Relaxed structures from a DFT study of B on Si's site next to F on O's site in HfSiO4 (I41/amd)

They can include metastable forms, forms that only their symmetry keeps from distorting, and reference structures, such as a clean host or a free molecule. Many lattices were held, and may come from another functional. Learned potentials proposed many of the starting structures, and made any amorphous part.

A supercell with the defect (1 B, 1 F, 30 Hf, 119 O and 29 Si atoms, charge -1, net moment 1 μB), relaxed in HSE06:
180
Lattice="9.8718 3.2906 8.9562 3.2906 -9.8718 -8.9562 -3.2906 9.8718 -8.9562" pbc="T T T"
O 0.009 0.433 -16.753
Si 0.005 1.647 -15.671
O 1.248 -1.651 -15.263
O 1.222 1.646 -14.594
Hf 3.298 1.642 -14.179
O 3.324 -0.436 -13.774
O -0.011 3.723 -13.104
Si 3.305 -1.648 -12.694
Hf 0 1.646 -12.69
O 2.07 -4.943 -12.27
O 2.08 1.646 -12.274
O 4.505 1.663 -12.262
O 2.087 -1.636 -11.611
O 4.511 -1.633 -11.614
Si 3.285 -4.932 -11.19
Si 3.288 1.648 -11.185
Hf -0.007 4.937 -11.2
O 0.01 0.429 -10.78
O 6.581 0.432 -10.77
O -0.007 2.854 -10.786
O 6.592 2.862 -10.776
O 3.285 -6.146 -10.108
O 3.278 -3.714 -10.113
O 3.291 0.437 -10.109
O 3.285 2.86 -10.1
Hf 3.296 -8.224 -9.698
Hf 3.298 -1.627 -9.698
Si 0.001 1.644 -9.7
Si 6.59 1.642 -9.692
Hf 3.285 4.938 -9.702
O 1.212 -1.651 -9.286
O 5.363 -1.651 -9.303
O -1.226 4.935 -9.297
O 1.192 4.916 -9.311
O 5.385 4.918 -9.309
O 5.359 -4.915 -8.628
O 7.809 1.643 -8.618
O 1.212 1.653 -8.615
O 5.374 1.661 -8.613
O -1.202 8.22 -8.624
Hf 3.263 -4.926 -8.203
Si 6.579 -1.646 -8.231
Hf 3.295 1.714 -8.184
Si -0.009 4.92 -8.217
Si 6.586 4.923 -8.213
O 3.288 6.127 -7.955
O 3.295 -7.011 -7.796
O 3.284 -2.844 -7.798
O 3.29 -0.406 -7.795
O 3.29 3.783 -7.761
O 6.576 -2.855 -7.137
O 6.582 -0.432 -7.143
O -0.029 3.704 -7.14
O 6.61 3.708 -7.137
O 0.006 6.129 -7.132
O 6.573 6.131 -7.131
Hf 6.566 -4.931 -6.725
Si 3.285 -1.625 -6.723
Hf 0.001 1.642 -6.714
Hf 6.595 1.645 -6.715
Si 3.29 5.087 -6.678
Hf 0.098 8.2 -6.698
O 2.046 -4.94 -6.307
O 4.485 -4.931 -6.309
O 8.682 1.641 -6.306
O 2.077 1.658 -6.296
O 4.512 1.659 -6.295
O 2.142 8.001 -6.304
O 4.438 8 -6.303
O 2.072 -1.639 -5.639
O 4.5 -1.637 -5.642
O 8.656 -1.644 -5.645
O 2.045 4.842 -5.624
O 4.535 4.843 -5.624
O 8.666 4.932 -5.633
B 3.29 7.41 -5.621
Si 3.262 -4.935 -5.232
Hf 6.579 -1.642 -5.237
Si 9.904 1.646 -5.231
Si 3.295 1.663 -5.217
Hf 0.007 4.924 -5.221
Hf 6.573 4.922 -5.222
O 6.575 -6.147 -4.823
O 6.574 -3.72 -4.82
O -0.001 0.423 -4.807
O 6.589 0.431 -4.819
O -0.017 2.847 -4.811
O 6.607 2.85 -4.813
O -0.004 6.999 -4.803
O 6.584 6.995 -4.804
O 3.29 7.044 -4.227
O 3.276 -3.72 -4.149
O 9.867 -3.711 -4.148
O 3.289 0.436 -4.147
O 9.887 0.435 -4.144
O 3.292 2.856 -4.117
O 9.89 2.86 -4.146
F 3.288 9.54 -4.062
Hf 3.289 4.965 -3.753
Si 6.575 -4.935 -3.738
Hf 3.293 -1.64 -3.737
Hf 9.871 -1.637 -3.737
Si -0.003 1.639 -3.728
Si 6.593 1.641 -3.73
Si 6.565 8.219 -3.74
O 1.214 -1.655 -3.322
O 5.368 -1.626 -3.337
O 7.795 -1.625 -3.337
O 1.21 4.937 -3.309
O 5.368 4.929 -3.31
O 7.8 4.92 -3.312
O 5.356 -4.943 -2.667
O 7.796 -4.942 -2.667
O 5.376 1.646 -2.654
O 7.806 1.644 -2.651
O 5.358 8.234 -2.659
O 7.783 8.229 -2.659
O 1.211 1.646 -2.647
Si 6.582 -1.63 -2.252
Hf 3.288 8.223 -2.325
Hf 9.867 -4.922 -2.233
Hf 9.882 1.647 -2.24
Hf 3.295 1.659 -2.242
Si 6.583 4.927 -2.235
O 3.287 6.166 -1.855
O 3.302 -2.854 -1.831
O 9.858 -2.852 -1.827
O 3.291 -0.427 -1.833
O 9.871 -0.427 -1.829
O 3.285 3.734 -1.823
O 6.581 -2.857 -1.207
O 6.583 -0.417 -1.171
O 6.584 6.145 -1.159
O 6.588 10.302 -1.156
O 6.581 3.716 -1.149
Si 3.281 4.956 -0.758
Hf 6.57 8.225 -0.752
Si 3.296 -1.639 -0.748
Si 9.867 -1.638 -0.744
Hf 6.585 1.635 -0.737
O 11.095 -4.93 -0.334
O 2.083 1.641 -0.33
O 4.51 1.648 -0.336
O 8.658 1.646 -0.332
O 4.505 8.217 -0.348
O 11.075 -1.65 0.334
O 4.514 -1.628 0.329
O 8.649 -1.628 0.332
O 8.655 4.922 0.333
O 4.496 4.952 0.326
Si 3.3 1.639 0.749
Hf 6.576 4.926 0.746
Hf 6.581 -1.661 0.772
Si 9.869 1.636 0.751
Hf 6.61 11.514 0.756
O 6.582 0.419 1.178
O 6.578 2.847 1.175
O 6.58 7.005 1.157
O 6.583 9.434 1.154
O 3.324 0.428 1.833
O 9.845 0.423 1.834
O 3.292 2.86 1.823
O 9.871 2.852 1.831
Si 6.582 8.221 2.235
Hf 9.774 -1.673 2.259
Si 6.581 1.627 2.26
O 5.359 4.938 2.649
O 7.789 4.932 2.65
O 5.371 1.65 3.345
O 7.792 1.648 3.344
O 7.791 8.222 3.319
Hf 9.867 1.635 3.733
Si 6.574 4.948 3.728
O 9.837 -0.441 4.137
O 6.58 3.741 4.818
Hf 6.583 1.692 5.253
O 8.66 1.651 5.649
O 8.655 4.932 6.309
Si 9.879 1.645 6.723
O 9.886 2.86 7.801
